Computed values

With HSE06 hybrid DFT, we obtain for interstitial H in a stack of amorphous Al2O3 between Pt(111) electrodes (1.1 Å from the electrode's outer plane at interface 1, 9.9×10¹³ per cm²) (remark: one site in one model; run without spin; not checked against measurements) a defect formation energy for electrons exchanged with the electrode Fermi level, with respect to H₂ molecules of -0.49 eV.

Calculations on an O vacancy in a stack of amorphous Ta2O5 between TiN(001) electrodes with 5.2 more O per nm² (1.9 Å from the electrode's outer plane at interface 2, at a site bonded to 1 Ta + 1 Ti, 8.6×10¹³ per cm²) with DFT (PBEsol) (remark: one site in one model; only metastable here; not checked against measurements) yield a defect formation energy for electrons exchanged with the electrode Fermi level, with respect to O₂ molecules of 2.75 eV, a scavenging reaction energy, this site's O to an inner N site of the electrode with the N pushed interface-ward or into the interface, negative if favorable of 2.74 eV, a ΔE_scav for O from this site into a N vacancy already present in the electrode (< 0 favourable) of -1.62 eV and an O transfer energy from this site to the nearer interface (negative = favourable) of 0.46 eV.

Calculations on Y_Zr in a stack of (010)-oriented m-ZrO₂ between (001)-oriented TiN electrodes with an O excess of 5.5 nm⁻² (2.9 Å from the electrode surface plane at interface 1, coordinated by 7 O, 9.2×10¹³ cm⁻²) with DFT (PBEsol) (remark: one site in one model; not checked against measurements) yield a formation energy at the electrode's Fermi level (against hcp Y and hcp Zr) of -0.17 eV.

Calculations on O vacancy in amorphous HfO₂ stack with W(110) electrodes (in a-HfO₂, 4.1 Å from the outermost atomic plane of the electrode at interface 1, coordinated by 4 Hf, 8.8×10¹³ cm⁻²) with r2SCAN meta-GGA (remark: one site in one model; includes a wider rearrangement of the stack; not checked against measurements) yield a defect formation energy for electrons exchanged with the electrode Fermi level, with respect to O₂ molecules of 5.25 eV, an O scavenging energy, site to electrode interstitial (negative if favorable) of 5.42 eV and an O transfer energy from this site to the nearer interface (negative = favourable) of 0.74 eV.

With r2SCAN meta-GGA, we obtain for the O site occupied by H in a stack of amorphous Al₂O₃ between two TiN(001) contacts (1.9 Å from the outermost atomic plane of the electrode at interface 1, coordinated by 3 Al and 1 Ti, 8.6×10¹³ cm⁻²) (remark: one site in one model; includes another atom's leaving its site; includes a wider rearrangement of the stack; not checked against measurements) an E_form (E_F = electrode Fermi level, μ referenced to molecular H₂ and O₂) of 6.07 eV.

With LAK, we obtain for N on O's site in a stack of amorphous HfO2 and amorphous SiO2 between TiN(001) electrodes with 1.7 more O per nm² (2.0 Å from the electrode's outer plane at interface 1 (with the amorphous HfO2), at a site bonded to 2 Hf + 1 Ti, 8.6×10¹³ per cm²) (remark: one site in one model; not checked against measurements) an E_form (E_F = electrode Fermi level, μ referenced to molecular N₂ and O₂) of 3.39 eV.

With HSE06 hybrid DFT, we obtain for V_O in a monoclinic-HfO₂(001) stack between TiN(111) electrodes (0.9 Å from the outermost atomic plane of the electrode at interface 2, coordinated by 1 Hf and 3 Ti, 6.3×10¹³ cm⁻²) (remark: one site in one model; far spins add noise; not checked against measurements) a defect formation energy for electrons exchanged with the electrode Fermi level, with respect to O₂ molecules of 4.99 eV, a scavenging reaction energy, this site's O to an inner N site of the electrode with the N pushed interface-ward or into the interface, negative if favorable of 5.17 eV, a ΔE_scav for O from this site into a N vacancy already present in the electrode (< 0 favourable) of 0.67 eV and an O transfer energy from this site to the nearer interface (negative = favourable) of -0.35 eV.

With DFT (PBEsol), we obtain for Al occupying one Hf lattice site in an orthorhombic-phase Hf₀.₅Zr₀.₅O₂ stack with TiN(111) top and bottom electrodes and excess O at an areal density of 5.6 nm⁻² (sheet concentration 6.3×10¹³/cm², in orthorhombic Hf₀.₅Zr₀.₅O₂ at a position bonded to 7 oxygen atoms, 3.1 Å off the electrode's outermost atomic layer at interface 1) (remark: one site in one model; not checked against measurements) an E_f at the electrode Fermi level, relative to fcc Al and hcp Hf of 1.06 eV.

Calculations on interstitial N in a stack of amorphous Al₂O₃ between W(110) electrodes with 6.2 more O per nm² (1.3 Å from the terminating plane of the electrode at interface 1, density per area 8.8×10¹³ cm⁻²) with LAK (remark: one site in one model; the defect moves or rebonds away from this site; includes a wider rearrangement of the stack; not checked against measurements) yield a defect formation energy for electrons exchanged with the electrode Fermi level, with respect to N₂ molecules of -1.66 eV.

With r2SCAN meta-GGA, we obtain for fluorine interstitial in an amorphous HfO₂ capacitor stack with Pt(111) electrodes (1.9 Å from the terminating plane of the electrode at interface 1, density per area 9.9×10¹³ cm⁻²) (remark: one site in one model; only metastable here; not checked against measurements) a defect formation energy for electrons exchanged with the electrode Fermi level, with respect to F₂ molecules of -2.56 eV.

Calculations on interstitial H in a stack of monoclinic HfO2(010) between Mo(110) electrodes with 5.6 more O per nm² (in the electrode, 3.3 Å from interface 1, 9.4×10¹³ cm⁻²) with HSE06 hybrid DFT (remark: one site in one model; not checked against measurements) yield a defect formation energy for electrons exchanged with the electrode Fermi level, with respect to H₂ molecules of 0.33 eV.

Calculations on an O vacancy in an Mo(110)-electrode stack of amorphous Al₂O₃ holding 6.2 more O per nm² (in a-Al₂O₃, 7.5 Å from the outermost atomic plane of the electrode at interface 2, coordinated by 3 Al, 8.9×10¹³ cm⁻²) with LAK (remark: one site in one model; includes a wider rearrangement of the stack; a lone defect's would differ; not checked against measurements) yield a defect formation energy for electrons exchanged with the electrode Fermi level, with respect to O₂ molecules of 6.81 eV, an O scavenging energy, site to electrode interstitial (negative if favorable) of 5.79 eV and an O transfer energy from this site to the nearer interface (negative = favourable) of 2.75 eV.

Calculations on Mg on Si's site in a stack of amorphous SiO2 between Mo(110) electrodes with 1.8 more O per nm² (3.2 Å from the electrode's outer plane at interface 1, in the amorphous SiO2, at a site bonded to 4 O, 8.9×10¹³ per cm²) with LAK (remark: one site in one model; includes another atom's leaving its site; includes a wider rearrangement of the stack; not checked against measurements) yield a formation energy at the electrode's Fermi level (against hcp Mg and Si) of -2.33 eV.

With r2SCAN meta-GGA, we obtain for the Si site occupied by La in a stack of amorphous SiO₂ between two Ru(0001) contacts with an extra 1.1 O per nm² (2.8 Å from the electrode surface plane at interface 1, coordinated by 4 O, 10.5×10¹³ cm⁻²) (remark: one site in one model; includes another atom's leaving its site; not checked against measurements) a formation energy at the electrode's Fermi level (against double hcp La and Si) of -1.85 eV.

Calculations on O vacancy in amorphous HfO₂ stack with Ru(0001) electrodes (2.3 Å from the outermost atomic plane of the electrode at interface 2, coordinated by 3 Hf and 1 Ru, 10.5×10¹³ cm⁻²) with LAK (remark: one site in one model; the defect moves or rebonds away from this site; includes another atom's leaving its site; far spins add noise; not checked against measurements) yield a defect formation energy for electrons exchanged with the electrode Fermi level, with respect to O₂ molecules of 3.85 eV, an O scavenging energy, site to electrode interstitial (negative if favorable) of 4.95 eV and an O transfer energy from this site to the nearer interface (negative = favourable) of 0.69 eV.

With LAK, we obtain for an O vacancy in an W(110)-electrode stack of amorphous SiO₂ holding 1.8 more O per nm² (1.7 Å from the outermost atomic plane of the electrode at interface 1, coordinated by 1 Si and 2 W, 8.8×10¹³ cm⁻²) (remark: one site in one model; not checked against measurements) a defect formation energy for electrons exchanged with the electrode Fermi level, with respect to O₂ molecules of 3.90 eV, an O scavenging energy, site to electrode interstitial (negative if favorable) of 4.60 eV and an O transfer energy from this site to the nearer interface (negative = favourable) of -0.22 eV.

With r2SCAN meta-GGA, we obtain for Al_Si in the TiN(001)/a-SiO₂/TiN(001) stack with 1.7 excess O per nm² (2.1 Å from the outermost atomic plane of the electrode at interface 1, coordinated by 1 N and 3 O, 8.6×10¹³ cm⁻²) (remark: one site in one model; not checked against measurements) a formation energy at the electrode's Fermi level (against fcc Al and Si) of -1.48 eV.

Calculations on hydrogen interstitial in an amorphous Al₂O₃ capacitor stack with Ru(0001) electrodes (9.0 Å from the electrode surface plane at interface 2, inside amorphous Al₂O₃, 10.5×10¹³ cm⁻²) with HSE06 hybrid DFT (remark: one site in one model; includes a wider rearrangement of the stack; run without spin; only one void was searched; not checked against measurements) yield a defect formation energy for electrons exchanged with the electrode Fermi level, with respect to H₂ molecules of -0.49 eV.

With HSE06 hybrid DFT, we obtain for N on O's site in a stack of monoclinic HfO2(001) between TaN(001) electrodes (2.1 Å from the electrode's outer plane at interface 1, at a site bonded to 2 Hf + 1 Ta, 7.5×10¹³ per cm²) (remark: one site in one model; includes a wider rearrangement of the stack; not checked against measurements) an E_form (E_F = electrode Fermi level, μ referenced to molecular N₂ and O₂) of 2.40 eV.

Calculations on F doping on the O site in an amorphous ZrO₂ capacitor stack with Pt(111) electrodes on both sides (2.4 Å from the outermost atomic plane of the electrode at interface 1, coordinated by 1 Pt and 3 Zr, 9.9×10¹³ cm⁻²) with r2SCAN meta-GGA (remark: one site in one model; includes a wider rearrangement of the stack; not checked against measurements) yield an E_form (E_F = electrode Fermi level, μ referenced to molecular F₂ and O₂) of -1.06 eV.

Calculations on interstitial O in a heterostructure of amorphous HfO₂ between Ti₃AlC(001) electrodes (in the electrode, 4.0 Å from interface 1, 7.2×10¹³ cm⁻²) with HSE06 hybrid DFT (remark: one site in one model; run without spin; not checked against measurements) yield a defect formation energy for electrons exchanged with the electrode Fermi level, with respect to O₂ molecules of -4.22 eV.

With HSE06 hybrid DFT, we obtain for oxygen interstitial in an amorphous SiO₂ capacitor stack with Pt(111) electrodes (2.0 Å from the terminating plane of the electrode at interface 1, density per area 9.9×10¹³ cm⁻²) (remark: one site in one model; run without spin; not checked against measurements) a defect formation energy for electrons exchanged with the electrode Fermi level, with respect to O₂ molecules of -1.41 eV.

Calculations on La_Ta in the TaN(001)/a-Al₂O₃/TaN(001) stack with 4.8 excess O per nm² (0.8 Å from the outermost atomic plane of the electrode at interface 1, coordinated by 5 N and 1 O, 8.0×10¹³ cm⁻²) with r2SCAN meta-GGA (remark: one site in one model; includes a wider rearrangement of the stack; not checked against measurements) yield a formation energy at the electrode's Fermi level (against double hcp La and bcc Ta) of -1.73 eV.

Calculations on an O vacancy in a stack of orthorhombic Hf0.5Zr0.5O2 between W(001) electrodes with 6.0 more O per nm² (host: orthorhombic Hf₀.₅Zr₀.₅O₂, site coordination: 1 Hf + 2 Zr, distance from electrode surface plane: 6.5 Å at interface 2, density: 7.5×10¹³ cm⁻²) with LAK (remark: one site in one model; includes a wider rearrangement of the stack; far spins add noise; not checked against measurements) yield a defect formation energy for electrons exchanged with the electrode Fermi level, with respect to O₂ molecules of 5.21 eV, an O scavenging energy, site to electrode interstitial (negative if favorable) of 5.52 eV and an O transfer energy from this site to the nearer interface (negative = favourable) of 2.32 eV.